Simulation summary

Calculations on a pyrite-type silicon diphosphide(001) slab (Pa-3) (5.7 Å film) with PET-MAD-S 1.6 (machine-learned potential) yield a surface energy of 0.50 J/m2.
Calculations on a TiPdSi2(010) slab (Pmn2_1) (11.4 Å film) with PBE+rVV10L (remark: doubtful: it includes the strain energy of another functional's geometry) yield a surface energy of 1.06 J/m2.
With SevenNet-l3i5 (machine-learned potential), we obtain for a PtNi2Cu2Al5(11-20) slab (P3m1) (7.9 Å film) a surface energy of 1.33 J/m2.
With MACE-MPA-0 (machine-learned potential), we obtain for the (010) surface of MgZnO2 (Cm) (4.9 Å film) a surface energy of 1.18 J/m2.
With GGA-PBEsol, we obtain for a ZrTi5N6(100) slab (C2/m) (19.2 Å film) a surface energy of 1.75 J/m2.
Calculations on a CoNiGeSi(100) slab (P2_1) (13.5 Å film) with PW91 (remark: doubtful: it includes the strain energy of another functional's geometry) yield a surface energy of 0.69 J/m2.
With rigid-ion Morse (force field), we obtain for a Mg3ZnO4(110) slab (P4/mmm) (4.3 Å film) a surface energy of 1.07 J/m2.
With PET-OMat-S+D3(BJ) (machine-learned potential), we obtain for the (11-20) surface of InGa2Al2Sb5 (R3m) (6.6 Å film) a surface energy of 0.66 J/m2.
With PET-OMat-S (machine-learned potential), we obtain for a VCr3B3C(010) slab (Amm2) (7.3 Å film) a surface energy of 3.50 J/m2.
Calculations on the (11-20) surface of HfMoN2 (P-6m2) (7.4 Å film) with PET-OMAD-S (machine-learned potential) yield a surface energy of 1.70 J/m2.
Calculations on a MgGdGa(10-10) slab (P-62m) (6.3 Å film) with MACE-MPA-0 (machine-learned potential) yield a surface energy of 1.19 J/m2.
With SevenNet-0 (machine-learned potential), we obtain for a perovskite lanthanum indate(001) slab (5.8 Å film) a surface energy of 0.83 J/m2.
With PET-OMat-S (machine-learned potential), we obtain for a TaGeSi(010) slab (Fdd2) (6.5 Å film) a surface energy of 1.74 J/m2.
With PET-OMAD-S+D3(BJ) (machine-learned potential), we obtain for the (110) face of CdTe (cadmium telluride) (7.0 Å film) a surface energy of 0.49 J/m2.
Calculations on an α-cristobalite germanium dioxide(001) slab (P4_12_12) (18.0 Å film) with SCAN (remark: doubtful: it includes the strain energy of another functional's geometry) yield a surface energy of 1.71 J/m2.
With MACE-MPA-0 (machine-learned potential), we obtain for a fluorite-type cobalt disilicide(110) slab (Fm-3m) (9.4 Å film) a surface energy of 1.61 J/m2.